At the r2SCAN meta-GGA level, defect complex of an oxygen vacancy and an added fluorine atom near the a-Al$_2$O$_3$/a-SiO$_2$ heterointerface (2.1 Å into the amorphous Al2O3 from interface 1) (remark: one site in one model; includes a wider rearrangement of the stack; not checked against measurements) shows an E$_b$(F) referenced to F interstitial 5.1 Å inside a-Al$_2$O$_3$, bound > 0, E$_F$ = E$_C$ of a-Al$_2$O$_3$ of -0.12 eV.